compound & symmetry & functional & formation energy referenced to the C2 phases of Be2Sn2PAs3 and Be2Pb2PAs3 [meV per atom] \\
\hline
Be2SnPbPAs3 & P1 & DFT-r2SCAN & 1.450 \\